crystal	symmetry	theory	electron effective mass [m_0]
TlRbSe	F-43m	DFT-PBEsol	0.53
Zn3CdO4	Amm2, orthorhombic	HLE17	0.28